A pair made of a C dopant on an Al site and a missing O atom in alpha-Al2O3 [R-3c, No. 167] (overall spin moment 0 μB when the defect charge is +1, 1 μB when it is 0, metastable arrangement when it is +1) was studied in HSE06 (remark: it has rearranged away from the named sites; one charge is never the lowest (negative U); such values missed their lab check), where its full width at half maximum of the emission band at 0 K for electron capture at charge +1 equals 0.86 eV and its emission linewidth at 0 K for hole capture by the 0 charge state equals 0.82 eV.
A pair made of a Sc dopant on a Si site and a missing Si atom in 4H-SiC [P6_3mc, No. 186] (hexagonal and quasi-cubic Si sites, net spin 2 μB at charge -1 and 3 μB at charge -2, metastable configuration at charge -1) was studied in HSE06 (remark: the same atoms are lower as another defect; may be a broken-symmetry spin state; the spin is unsure; the pair isn't bound at some charges; such values missed their lab check), where its full width at half maximum of the emission band at 0 K for electron capture at charge -1 equals 0.32 eV and its emission linewidth at 0 K for hole capture by the -2 charge state equals 0.32 eV.
Within HISS, a pair made of a Sn dopant on a Hf site and a Li interstitial defect in monoclinic HfO2 (spin state with total moment 0 μB for defect charge +1 and 1 μB for defect charge 0) (remark: one charge is never the lowest (negative U); the host also self-traps holes; such values missed their lab check) is found to have an emission linewidth at 0 K for hole capture by the 0 charge state of 0.62 eV.
Within HSE06, an Al dopant on an Y site in cubic Y2O3 (at the Y site with 6 O neighbors (average distance 2.28 Å), spin moment 0 μB in the 0 charge state and 1 μB in the -1 charge state) (remark: the host also self-traps holes; such values missed their lab check) is found to have an emission linewidth at 0 K for hole capture by the -1 charge state of 0.55 eV.
Within HSE06, a pair made of a S dopant on an O site and a missing Ga atom in β-Ga2O3 [C2/m, No. 12] (mean bond lengths 1.84 Å to the 4 O neighbours of the Ga site and 1.87 Å to the 3 Ga neighbours of the O site, net magnetization 0 μB at charge +3 and 1 μB at charge +2) (remark: it has rearranged away from the named sites; the same atoms are lower as another defect; one charge is never the lowest (negative U); one vibration describes it poorly; the host also self-traps holes; such values missed their lab check) is found to have an emission linewidth at 0 K for hole capture by the +2 charge state of 0.51 eV.
Within DD-r²SCAN, O on N's site next to a vacancy of N in wurtzite GaN [P63mc] (net spin 0 μB at charge +2 and 1 μB at charge +1, in a metastable form at charge +2) (remark: the pair isn't bound at some charges; such values missed their lab check) is found to have an emission linewidth at 0 K for hole capture by the +1 charge state of 0.41 eV.
A pair made of Zn on a lattice site and an O interstitial defect in c-Si (overall spin moment 0 μB when the defect charge is 0, 1 μB when it is -1, metastable arrangement when it is 0) was studied in HISS (remark: such values missed their lab check), where its emission linewidth at 0 K for hole capture by the -1 charge state equals 0.15 eV.
Cu on Si's site in Si2N2O [Cmc21] (net spin 4 μB at charge +1 and 3 μB at charge 0) was studied in HSE06 (remark: such values missed their lab check), where its full width at half maximum of the emission band at 0 K for electron capture at charge +1 equals 0.55 eV.
An O-vacancy complex in cubic diamond (C) (spin state with total moment 3 μB for defect charge -1 and 2 μB for defect charge -2) was studied in r2SCAN (remark: the spin is unsure; such values missed their lab check), where its emission linewidth at 0 K for hole capture by the -2 charge state equals 0.30 eV.
Within DD-r²SCAN, a Mn dopant on a Ti site in anatase TiO2 (spin state with total moment 3 μB for defect charge 0 and 4 μB for defect charge -1) (remark: the host also self-traps holes; such values missed their lab check) is found to have an emission linewidth at 0 K for hole capture by the -1 charge state of 0.61 eV.
Within DD-r²SCAN, a pair made of a Zn dopant on an Al site and a missing N atom in wurtzite AlN [P6_3mc, No. 186] (spin state with total moment 1 μB for defect charge +1 and 0 μB for defect charge 0) (remark: such values missed their lab check) is found to have a full width at half maximum of the emission band at 0 K for electron capture at charge +1 of 0.54 eV and an emission linewidth at 0 K for hole capture by the 0 charge state of 0.52 eV.
A pair made of a Sn dopant on a Ga site and a missing Ga atom in monoclinic InGaZnO4 (indium gallium zinc oxide) [P2/m, No. 10] (ordered-cation model, N↑ − N↓ equivalent to 1 μB at q = -1 and 0 μB at q = -2) was studied in HISS (remark: one charge is never the lowest (negative U); such values missed their lab check), where its full width at half maximum of the emission band at 0 K for electron capture at charge -1 equals 0.52 eV and its emission linewidth at 0 K for hole capture by the -2 charge state equals 0.42 eV.
A Rh dopant on a Ga site in zinc-blende GaP [F-43m, No. 216] (spin state with total moment 0 μB for defect charge +2 and 1 μB for defect charge +1) was studied in HSE06 (remark: such values missed their lab check), where its full width at half maximum of the emission band at 0 K for electron capture at charge +2 equals 0.16 eV.
Within DD-r²SCAN, a Ga dopant on a Mg site in B1 MgO (spin state with total moment 1 μB for defect charge 0 and 0 μB for defect charge -1) (remark: one charge is never the lowest (negative U); such values missed their lab check) is found to have an emission linewidth at 0 K for hole capture by the -1 charge state of 0.78 eV.
A pair made of C on a lattice site and C on a lattice site in diamond-cubic Ge [Fd-3m, No. 227] (overall spin moment 0 μB when the defect charge is -2, 1 μB when it is -3, metastable arrangement when it is -2) was studied in HSE06 (remark: the pair isn't bound at some charges; such values missed their lab check), where its emission linewidth at 0 K for hole capture by the -3 charge state equals 0.10 eV.
Within r2SCAN, a Mg dopant on a B site in zinc-blende BN (spin state with total moment 2 μB for defect charge +1 and 1 μB for defect charge 0) (remark: one charge would lose its carrier to a band; depends on the cell's size; such values missed their lab check) is found to have a full width at half maximum of the emission band at 0 K for electron capture at charge +1 of 0.39 eV.
Within DD-r²SCAN, a N dopant on an O site in rutile SnO2 (spin state with total moment 2 μB for defect charge +3 and 1 μB for defect charge +2) (remark: it has rearranged away from the named sites; one charge is never the lowest (negative U); such values missed their lab check) is found to have a full width at half maximum of the emission band at 0 K for electron capture at charge +3 of 0.60 eV.
Mg on Si's site next to Si on N's site in β-Si3N4 [P63/m] (on the N site with 3 Si neighbours at a mean 1.74 Å, net spin 0 μB at charge -1 and 1 μB at charge -2, in a metastable form at charge -1) was studied in HISS (remark: such values missed their lab check), where its emission linewidth at 0 K for hole capture by the -2 charge state equals 0.47 eV.
Within r2SCAN, a Zr self-interstitial in monoclinic ZrO2 [P2_1/c, No. 14] (spin state with total moment 0 μB for defect charge +4 and 1 μB for defect charge +3) (remark: such values missed their lab check) is found to have a full width at half maximum of the emission band at 0 K for electron capture at charge +4 of 0.49 eV.
Within HSE06, C on Si's site next to a vacancy of Ge in zinc-blende SiGe [F-43m] (an ordered alloy, net spin 1 μB at charge -1 and 0 μB at charge -2) (remark: the same atoms are lower as another defect; such values missed their lab check) is found to have an emission linewidth at 0 K for hole capture by the -2 charge state of 0.15 eV.
Ge on Cd's site in zinc-blende CdTe [F-43m] (net spin 0 μB at charge +2 and 1 μB at charge +1) was studied in r2SCAN (remark: such values missed their lab check), where its full width at half maximum of the emission band at 0 K for electron capture at charge +2 equals 0.17 eV.
Within HSE06, Sn on La's site in hexagonal La2O3 [P-3m1] (net spin 0 μB at charge +1 and 1 μB at charge 0, in a metastable form at charge 0) (remark: one charge is never the lowest (negative U); one vibration describes it poorly; the host also self-traps holes; such values missed their lab check) is found to have an emission linewidth at 0 K for hole capture by the 0 charge state of 0.41 eV.
Cu on Hf's site in HfSiO4 [I41/amd] (net spin 3 μB at charge 0 and 2 μB at charge -1) was studied in DD-r²SCAN (remark: the same atoms are lower as another defect; the spin is unsure; such values missed their lab check), where its full width at half maximum of the emission band at 0 K for electron capture at charge 0 equals 0.63 eV and its emission linewidth at 0 K for hole capture by the -1 charge state equals 0.46 eV.
A pair made of a C dopant on an O site and a F dopant on an O site in α-quartz SiO2 [P3_221, No. 154] (spin state with total moment 1 μB for defect charge 0 and 0 μB for defect charge -1) was studied in DD-r²SCAN (remark: such values missed their lab check), where its full width at half maximum of the emission band at 0 K for electron capture at charge 0 equals 0.71 eV and its emission linewidth at 0 K for hole capture by the -1 charge state equals 0.71 eV.